Calculations on C incorporated on the O sublattice (C_O) in bixbyite In2O3 (Ia-3, cubic) (q = +4, off-site relaxation to a geometry resembling C_i + neighboring vacancy) with DFT (PBEsol) (remark: rough, as an atom is too loosely held to be harmonic) yield a stretching force constant between C and In (the 5th nearest In among the neighbors of C and of its starting site) of 0.2 eV/Å².